- polar orthorhombic (Pca21) ZrO2 with Ba on 9.38% of the cation sites and compensating vacancies on 4.69% of the O sites, stress-free, one quasi-random Zr29Ba3O61 cell: HSE (remark: not checked against measurements; the polar phase is strongly distorted) lattice constant a 5.297 Å, lattice constant b 5.126 Å, lattice constant c 5.182 Å
- pristine NiAl(110), surface Al atom (bonded to 6 Ni and 2 Al, and to N of the adsorbate; 0.4 Å above the adsorbate-free surface's top heavy atom; one of 2 alike) beside intact adsorbed Ti(NMe2)4, coverage 1.08 × 10¹⁴ cm⁻²: r²SCAN ΔSCF on r²SCAN+rVV10 geometries (remark: its lab check passed, but had no case like this) core-level Al 2p3/2 binding-energy shift (relative to the substrate's own line) 0.18 eV, initial-state part of the Al 2p3/2 shift (relative to the substrate's own line) 0.21 eV, final-state (screening) part of the Al 2p3/2 shift (relative to the substrate's own line) -0.03 eV